Calculated properties

compound & symmetry & system & functional & volume [Å³/atom] \\
\hline
C2 Mg2 Mo2 Ti1 Zr1 & P3m1 & periodic 1/1 multilayer & PET-OMat-S (machine-learned potential) & 15.6 \\
C1 P1 Y10 & R-3m & periodic 2/2 multilayer & DFT-PBEsol & 28.0 \\
IrPtAl2 & P-3m1 & 3 + 3 superlattice & DFT-PBEsol & 13.9 \\
Co1 Hf1 Ru1 Sc1 & P4mm & - & DFT-r2SCAN & 16.2 \\
SrYO2Br & I4mm & - & DFT-HSE06 & 21.4 \\
Au2 Ba1 P2 Sr1 & Pmm2 & periodic 2/2 multilayer & DFT-r2SCAN & 24.6 \\
Cd1 S1 Se2 & C2/m & - & SevenNet-0 (machine-learned potential) & 23.9 \\
Pt1 Y3 Zn2 & P4/mmm & - & DFT-PBEsol & 21.3 \\
Ge1 Mn2 Pd4 Si1 & Amm2 & periodic 1/1 multilayer & DFT-PBEsol & 14.5 \\
Al1 Co1 Fe1 Ga1 Ir2 Mn2 & Pmm2 & periodic 1/1 multilayer & DFT-PBEsol & 12.4 \\
Cu2 La1 Li1 P2 & P-3m1 & - & DFT-r2SCAN & 16.2 \\
Cr4 Nb1 V1 & Pmma & periodic 2/2 multilayer & DFT-r2SCAN & 13.0 \\